crystal; symmetry; lab value; functional; remark; result
BaMg2UN4; Fmm2, #42; -; HSE06; -; theoretical direct gap E_g^dir 2.44 eV
Ga2S5; C2/m, #12; -; HSE06; -; "theoretical direct gap E_g^dir 2.51 eV; theoretical fundamental gap including spin–orbit effects 2.08 eV"
CsCd4As3; P4/mmm, #123; -; HSE06; -; "theoretical direct gap E_g^dir 0.82 eV; theoretical fundamental gap including spin–orbit effects 0.73 eV; ρ 5.90 g/cc; formation energy ΔE_cp relative to the most competing phases -16 meV per atom"
Ga2AlAsTe3; Cm, #8; -; HSE06; -; "theoretical direct gap E_g^dir 1.38 eV; theoretical fundamental gap including spin–orbit effects 1.17 eV; ρ 5.13 g/cc; formation energy ΔE_cp relative to the most competing phases 49 meV per atom"
MgGaON; Pca21, #29; -; HSE06; -; "theoretical direct gap E_g^dir 3.44 eV; ρ 4.39 g/cc; formation energy ΔE_cp relative to the most competing phases 121 meV per atom"
MgZnTeS; R3m; -; r2SCAN+rVV10; -; theoretical direct gap E_g^dir 2.07 eV
CaAl2O4-II; -; density 2945 kg/m³ (X-ray); HSE06; -; "theoretical direct gap E_g^dir 6.26 eV; ρ 2.98 g/cc; formation energy ΔE_cp relative to the most competing phases 1 meV per atom"
SrLa2Te4; I-42d; -; HSE06; -; theoretical direct gap E_g^dir 1.92 eV
Cu4FeGe2S7; C2, #5; -; HSE06; -; theoretical direct gap E_g^dir 1.85 eV
Lu(SeO3)F; P-1, #2; -; HSE06; -; theoretical direct gap E_g^dir 5.75 eV
ZnSiAsP; Cc, #9; -; HSE06; -; "theoretical direct gap E_g^dir 1.79 eV; theoretical fundamental gap including spin–orbit effects 1.76 eV"
BiInS2; P21/m; -; HSE06; -; theoretical direct gap E_g^dir 0.22 eV
AlSbO3; R-3; -; r2SCAN+rVV10; -; theoretical direct gap E_g^dir 3.88 eV
BiScO4; I41md; -; r2SCANh; -; "theoretical direct gap E_g^dir 1.28 eV; theoretical fundamental gap including spin–orbit effects 1.31 eV; ρ 6.87 g/cc; formation energy ΔE_cp relative to the most competing phases 45 meV per atom"
Al6S7; P21/m, #11; -; HSE06; -; theoretical direct gap E_g^dir 0.67 eV
Ag2SiP2; I-42d, #122; -; HSE06; -; theoretical direct gap E_g^dir 0.63 eV
NaPrTe2; Fd-3m; -; HSE06; 4f levels left out; theoretical direct gap E_g^dir 1.63 eV
Ruddlesden–Popper Ba3Sn2O7; -; -; HSE06; -; "theoretical direct gap E_g^dir 3.95 eV; theoretical fundamental gap including spin–orbit effects 3.61 eV; ρ 6.86 g/cc; formation energy ΔE_cp relative to the most competing phases -1 meV per atom"
BaZn2O3; Immm, #71; -; PBEsol; -; theoretical direct gap E_g^dir 2.03 eV
MgAl2Ge2O8; P-1, #2; -; HSE06; -; "theoretical direct gap E_g^dir 5.64 eV; theoretical fundamental gap including spin–orbit effects 5.64 eV"
TiSb12O20; I23, #197; -; r2SCANh; -; "theoretical direct gap E_g^dir 3.75 eV; theoretical fundamental gap including spin–orbit effects 3.39 eV; ρ 6.13 g/cc; formation energy ΔE_cp relative to the most competing phases 99 meV per atom"
AcGaO3; Pm-3m, #221; -; HSE06; -; "theoretical direct gap E_g^dir 5.13 eV; ρ 9.40 g/cc; formation energy ΔE_cp relative to the most competing phases -5 meV per atom"
orthorhombic LuGaO3; -; LuGaO3 (phase not stated): density 8.8 g/cm³; r2SCANh; -; "theoretical direct gap E_g^dir 5.71 eV; theoretical fundamental gap including spin–orbit effects 5.68 eV; ρ 9.18 g/cc; formation energy ΔE_cp relative to the most competing phases 34 meV per atom"
Ag2HgSiTe3Se; P1; -; HSE06; -; theoretical direct gap E_g^dir 1.59 eV
GaAl2P3; P3m1; -; HSE06; -; theoretical direct gap E_g^dir 3.02 eV
ZrSnO3; R-3, #148; -; HSE06+D3; -; "theoretical direct gap E_g^dir 3.70 eV; theoretical fundamental gap including spin–orbit effects 2.80 eV; ρ 5.16 g/cc; formation energy ΔE_cp relative to the most competing phases 187 meV per atom"
kesterite-type Cu2ZnSiTe4; -; "Cu2ZnSiTe4 (stannite, I-42m): band gap 1.47 eV (300 K, direct); Cu2ZnSiTe4 (tetragonal, I-42m): band gap 1.47 eV"; HSE06; -; "theoretical direct gap E_g^dir 1.48 eV; theoretical fundamental gap including spin–orbit effects 1.05 eV"
SrAs2O6; P63/mcm; -; HSE06; -; theoretical direct gap E_g^dir 5.91 eV
Sr4Zr3O10; Fmm2; -; HSE06; -; theoretical direct gap E_g^dir 5.19 eV
MnIrBr6; C2; -; HSE06; -; theoretical direct gap E_g^dir 0.08 eV
KNaS; Pnma, #62; -; HSE06; -; theoretical direct gap E_g^dir 3.70 eV
ordered Ba0.5Ca0.5F2; Cmc21, #36; -; HSE06; -; theoretical direct gap E_g^dir 8.53 eV